Simulation summary

a shorted capacitor of polar (Pca21) Hf0.5Zr0.5O2 (111) between Rh(111) electrodes (6 cation planes thick, ordered alloy, fcc Rh strained to fit the film, abrupt single-domain model, polarization counted from cubic fluorite, with 1 O removed for each outermost cation at its top interface, polarized toward the top interface, at the interface that the polarization points toward) was studied in r²SCAN+rVV10 (remark: not checked against measurements), where its Zr(film)–Rh(electrode) contacts per unit interface area equals 17.7 per nm², its d_min(Zr_film–Rh_electrode) equals 2.44 angstrom, its average contact length d_avg from zirconium in the film to rhodium in the electrode equals 2.87 angstrom, its Hf(film)–Rh(electrode) contacts per unit interface area equals 22.1 per nm², its d_min(Hf_film–Rh_electrode) equals 2.52 angstrom and its average contact length d_avg from hafnium in the film to rhodium in the electrode equals 3.11 angstrom.